Computed values

According to HSE06 hybrid DFT, the CaTi2Ir3 (101) surface [P4/mmm] (8.7 Å slab) has a calculated bandgap of 0.0 eV. At the r2SCAN meta-GGA level, ordered Ge0.5Sn0.5Se0.75Te0.25 [Amm2] shows a calculated bandgap of 0.3 eV.